We ran DFT-PBE on CsLiCdF4 in No. 123 (on the lattice of CsLiCoF4) and found that its reciprocal of the direction-averaged inverse hole effective mass is 1.316 m0.
We ran DFT (LDA) on ScYSi2O7 in No. 5 (on the lattice of ScInSi2O7) and found that its reciprocal of the direction-averaged inverse hole effective mass is 2.857 m0.
When Si2O3H2 in No. 148 (+2.4% uniaxial strain along [0001], other dimensions held) is calculated with r²SCAN+D3(BJ) (remark: doubtful), the reciprocal of the direction-averaged inverse hole effective mass is 6.513 m0.
When BaSrZrSnO6 in No. 129 is calculated with DFT (r2SCAN) (remark: doubtful), the reciprocal of the direction-averaged inverse hole effective mass is 1.245 m0.
When InGa3Se3S in No. 156 is calculated with PBE+D3(BJ), the reciprocal of the direction-averaged inverse hole effective mass is 0.241 m0.
We ran DFT-PBE on TlNbC2 in No. 186 (remark: doubtful: the gap is so narrow that the bands may be inverted) and found that its reciprocal of the direction-averaged inverse hole effective mass is 0.678 m0.
We ran mBJ on GaAs (gallium monoarsenide) in No. 216 (on the lattice of GaP) and found that its reciprocal of the direction-averaged inverse hole effective mass is 0.208 m0. As measured, unstrained GaAs (zinc blende, F-43m) has a hole mass of 0.5 m_e.
When LaBiAl2O6 in P4/nbm is calculated with DFT-PBEsol, the reciprocal of the direction-averaged inverse hole effective mass is 1.017 m0, the ω_max(Γ) of the simulation cell is 744.4 cm-1 and the total-energy difference E − E(ordered I-42m) is 3.831 meV atom⁻¹.
We ran GFN1-xTB (tight binding) on GeSi9 in I-4 and found that its reciprocal of the direction-averaged inverse hole effective mass is 0.281 m0, its Voigt–Reuss–Hill shear modulus is 45.46 GPa, its Young's modulus (Voigt–Reuss–Hill average) is 115.2 GPa, its elastic constant C11 is 134.8 GPa and its elastic constant C12 is 52.06 GPa.
We ran rSCAN on AgAuS in No. 63 and found that its reciprocal of the direction-averaged inverse hole effective mass is 0.139 m0.
We ran RPBE on Ge5Si7 in No. 8 and found that its reciprocal of the direction-averaged inverse hole effective mass is 0.177 m0.
We ran DFT-PBE on half-Heusler HfPtGe in No. 216 and found that its reciprocal of the direction-averaged inverse hole effective mass is 0.297 m0, its Voigt–Reuss–Hill shear modulus is 61.02 GPa, its Young's modulus (Voigt–Reuss–Hill average) is 161.4 GPa, its elastic constant C11 is 208.5 GPa and its elastic constant C12 is 122.6 GPa.
We ran RPBE on Mg2CdHgTe4 in Cm (+0.75% biaxial strain in the (001) plane) and found that its reciprocal of the direction-averaged inverse hole effective mass is 0.255 m0, its strain energy per atom is 0.537 meV atom⁻¹ and its ⟨σ∥⟩ (tension positive) is 0.300 GPa.
When YPtSb (yttrium platinum antimonide) in No. 216 (-2% biaxial strain in the (001) plane) is calculated with DFT (LDA), the reciprocal of the direction-averaged inverse hole effective mass is 0.093 m0.
We ran rSCAN on HfZrTiS6 in No. 146 and found that its reciprocal of the direction-averaged inverse hole effective mass is 0.552 m0.
We ran AM05 on Cu3In2AlO6 in C2/m (at 6 GPa) (remark: doubtful) and found that its reciprocal of the direction-averaged inverse hole effective mass is 2.508 m0.
When WMo3S4Se4 in Pm is calculated with SCAN, the reciprocal of the direction-averaged inverse hole effective mass is 0.897 m0.
We ran rSCAN on InF3 in R-3c (remark: doubtful) and found that its reciprocal of the direction-averaged inverse hole effective mass is 2.947 m0.
We ran GFN1-xTB (tight binding) on C in Fd-3m (-3% biaxial strain in the (001) plane) and found that its reciprocal of the direction-averaged inverse hole effective mass is 0.398 m0, its strain energy per atom is 39.79 meV atom⁻¹ and its ⟨σ∥⟩ (tension positive) is -39.88 GPa. In the lab, unstrained C (diamond, Fd-3m) shows a hole mass of 0.75 m_e (Hall effective mass).
We ran DFT (LDA) on Ge3Si3N8 in No. 9 (remark: doubtful) and found that its reciprocal of the direction-averaged inverse hole effective mass is 1.368 m0.
We ran DFT (LDA) on demicheleite-(Cl) (bismuth thiochloride) in No. 62 and found that its reciprocal of the direction-averaged inverse hole effective mass is 0.600 m0.
We ran AM05 on Mg2TiSiO6 in Cm (on the lattice of Mg2SiGeO6) (remark: doubtful) and found that its reciprocal of the direction-averaged inverse hole effective mass is 4.088 m0.
When Al3P2As in No. 156 is calculated with DFT-PBE, the reciprocal of the direction-averaged inverse hole effective mass is 0.307 m0.
We ran DFT (LDA) on Pb2ZrGeO6 in No. 25 and found that its reciprocal of the direction-averaged inverse hole effective mass is 0.518 m0.